According to r²SCAN, LaPdSi3(100) (I4mm) has a surface energy γ of 1.06 J/m2. According to phonons alone in r2SCAN, at 300 K, Mg3B5C (R32) has an electron λ_mfp (300 K, r2SCAN, any SOC correction applied) of 54.1 nm and a ρph(300 K) of 3.82 μΩ cm. According to AMSET without the carriers' screening of phonons (r2SCAN's bands fitted to HSE06's, with spin-orbit coupling), YScTe2Se2 (P-1) (temperature: 600, bands: hse06, carriers: electrons, doping: 19) has a Seebeck coefficient calculated with AMSET at 600 K and an electron concentration of 10¹⁹ cm⁻³ of -437 μV/K, a (S²σ)_max (n-type, T = 600 K, AMSET) of 43.7 μW/(cm K²), an n-type PF_max at 600 K (AMSET, best axis) of 129.5 μW/(cm K²), a ratio of the maximum n-type power factor along the best axis to the worst-axis power factor at the same carrier concentration (AMSET, 600 K) of 243.4 and a maximum n-type thermoelectric figure of merit at 600 K for an assumed κL of 1.46. According to r²SCAN, VS3(101) (Pnnm) has a surface energy γ of 0.38 J/m2. At the r²SCAN level, Au2SnSb (P-6m2) shows a D_calc of 11.22 g/cc, an energy above the convex hull of competing phases of 21 meV per atom, a crystal binding energy relative to isolated atoms of 3.23 eV atom⁻¹ and an electronic density of states at the Fermi level N(EF) of 0.41 per eV per atom. At the GGA-PBEsol level, Cs5SnP3 (P21/c) (temperature: 300) shows a c-axis lattice thermal conductivity at 300 K (BTE, PBEsol) of 0.21 W/mK. According to r²SCAN, K2GdScS4 (P2/m) (remark: the magnetic order is undecided) has a net magnetic moment μ of 0.88 μB/atom. At the r²SCAN level, Y3Mg2In11Sn2N18 (P3) shows a D_calc of 6.29 g/cc and a crystal binding energy relative to isolated atoms of 4.20 eV atom⁻¹. At the Boltzmann equation in PET-MAD, on a structure that the potential relaxed and DFT didn't level, Mg2Al2Ge3Te3O20 (Cmm2) (temperature: 300, grain: 20) shows a mean LTC in 20 nm grains at 300 K from Boltzmann transport calculations using a machine-learned force field of 5.31 W/mK. According to r2SCANh, CdGa18P18S (R3) (no spin) has an E_form of -0.54 eV atom⁻¹. According to r²SCAN, the (210) surface of GdCo2 (Fd-3m) has a WF of 3.21 eV. At the r2SCAN+rVV10 level, BS(0001) (P63/mmc) shows a surface energy γ of 0.15 J/m2. At the r2SCAN with the gap of HSE06, with independent particles level, CuAlSi2P4 (I-4) shows a n_max at 1310 nm of 3.22. At the r²SCAN level, Tl2MgNiAl10F36 (P3m1) shows a bulk modulus B0 of 74 GPa. According to r²SCAN, the (001) surface of siliceous ferrierite (SiO2) (Immm) has an ionization energy of 5.75 eV. In the lab, SiO2 (amorphous) shows an ionisation energy of 9.4 eV. According to r2SCAN+rVV10, Be3SiSb2Te2 (P-4m2) has an E_form of -0.20 eV atom⁻¹. According to phonons alone in r2SCAN, at 300 K, Ca4ZnGa3 (Pmm2) has an electronic mean free path ℓ at T = 300 K calculated with r²SCAN of 4.3 nm. According to r2SCAN+rVV10, Na4Ba3SrTi4Ta4O24 (R3m) has a net magnetic moment μ of 0.00 μB/atom. According to r2SCAN+rVV10, the (100) surface of InSi2P (P21) has an ionization energy of 5.25 eV. At the HSE level, CaPbSnTe3 (I4mm) shows a theoretical band-gap energy of 1.05 eV. According to HSE, YCuTe2 (P3m1) has a cell volume per atom of 28.5 Å³/atom. At the HSE level, MgBe3SiN4 (P42/m) shows a cell volume per atom of 8.1 Å³/atom. According to r2SCAN+U, Reuss's bound at 300 K, alpha-MnSe has a B_Reuss at 300 K at the r2SCAN+U level of 67.1 GPa. At the r²SCAN level, ReOs2Al3Ge2 (P4mm) shows a net magnetic moment μ of 0.00 μB/atom.